Simulation summary

WC predicts that GeSi3 (space group P-4m2, #115) (+0.75% biaxial strain parallel to (001)) has a mean atomic volume of 20.9 Å3/atom.

DFT-r2SCAN gives Br5Fr4IK2 (space group Cm, #8) a mean atomic volume of 47.8 Å3/atom.